Computed values

## InAl$_{2}$PAs$_{2}$ (I$\bar{4}$m2)
revTPSS results
remark: doubtful: it includes the strain energy of another functional's geometry
ΔH$_{f}$: -0.37 eV per atom

## NaBiO$_{2}$ (I4$_{1}$/amd)
PBE results
ΔH$_{f}$: -1.34 eV per atom

## WMoN (I-4m2)
MACE-MPA-0 (machine-learned potential) results
ΔH$_{f}$: -0.19 eV per atom

## HfZrTi2Ge4Si4 (C222)
PBEsol results
ΔH$_{f}$: -0.57 eV per atom